First-principles data

| crystal | space group | system | method | remark | net magnetic moment [μB per atom] |
|---|---|---|---|---|---|
| Ag4MnSeO6 | C2/c, #15 | - | PBE+U | - | 0.00 |
| HfVSiO6 | P3m1 | at 10 GPa | PBEsol | - | 0.11 |
| PdCo2Si3 | P4mm, #99 | - | LDA | - | 0.01 |
| MnSbO3 | C2/m | - | r²SCAN | - | 0.80 |
| Eu2AgCuP2 | P-6m2, #187 | - | PBE | - | 2.34 |
| MnHg2Sn2 | Fmmm | - | vdW-DF-C09 | - | 0.18 |
| GdRhIn5 | P4/mmm, #123 | - | LAK | - | 1.01 |
| Ni4TiPbO8 | F-43m, #216 | on the lattice of Ni4TiGeO8 | PBEsol | - | 0.54 |
| ordered MnSe0.75Te0.25 | - | sheet, -0.75% uniaxial strain along a shortest lattice vector | WC | - | 0.69 |
| CoAl | Pm-3m | on the lattice of RhAl | PBE | doubtful | 0.03 |
| Sr2TiRuO6 | P4/mbm, #127 | +2% biaxial strain in the (001) plane, other dimensions held | WC | - | 0.17 |
| BaGd | Pm-3m, #221 | - | LDA | - | 3.74 |
| Gd3Pt4Al2Ge2 | Cmcm, #63 | - | PBE+U | - | 1.97 |
| Li2Mn2Nb2O9 | C2/c, #15 | - | r²SCAN | - | 0.53 |
| Ba2FeNbO6 | P4/mmm, #123 | -3% biaxial strain in the (110) plane | HSE06 | not the ground state | 0.50 |
| HFeO2 | P-1 | at 4 GPa | r²SCANh | - | 0.00 |